1. perfect crystal of fcc Cu, stretched perpendicular to the (310) plane at 0 K, zero lateral and shear strain, smallest unit cell, which cannot slip, positive values tensile: RPBE σnn(ε = 0%) -0.2 GPa, σnn(ε = 3%) 4.5 GPa, σnn(ε = 6%) 8.2 GPa, σnn(ε = 9%) 11.0 GPa, σnn(ε = 12%) 13.1 GPa, σnn(ε = 15%) 14.7 GPa
2. Σ3 (112)[1-10] symmetric tilt grain boundary in bcc Mo, 20-site bicrystal, 2.7 Å wide at its narrowest, GBs every 13 Å, 450 eV basis cutoff, strained along the GB normal at 0 K with lateral lattice constants fixed, ε = 0 at the pristine bicrystal length, positive = tensile: PBEsol σnn(ε = 0%) 0.2 GPa, σnn(ε = 3%) 11.7 GPa, σnn(ε = 6%) 20.6 GPa, σnn(ε = 9%) 27.3 GPa, σnn(ε = 12%) 32.6 GPa, σnn(ε = 15%) 36.5 GPa
3. Σ9 (114)[1-10] symmetric tilt grain boundary in bcc W, 34-site bicrystal, 4.5 Å wide at its narrowest, GBs every 13 Å, 520 eV basis cutoff, strained along the GB normal at 0 K with lateral lattice constants fixed, ε = 0 at the pristine bicrystal length, positive = tensile: RPBE (remark: not fully relaxed) σnn(ε = 14.25%) 21.6 GPa, σnn(ε = 15%) 20.6 GPa
4. Bi substituting for Al at the Σ7 (321)[-111] symmetric tilt grain boundary in fcc Al, GB doped with 1 Bi per 0.30 nm², tension along z (GB normal) at 0 K, εxx = εyy = 0, 52-site bicrystal, min. width 4.9 Å, inter-GB distance 14 Å, εzz referred to the undoped bicrystal length, σzz > 0 for tension: r2SCAN σnn(ε = 0%) -3.2 GPa, σnn(ε = 3%) 0.0 GPa, σnn(ε = 6%) 2.1 GPa, σnn(ε = 9%) 3.9 GPa